Computed values

Task: estimate the r²SCAN+rVV10 result for one Pb adatom on free-standing graphene with an alternating N,O rim-substituted divacancy (4 substituted sites) (at the transition state for passing through).
Answer: shortest Pb-O distance 2.35 Å and energy required to deform the sheet 4.64 eV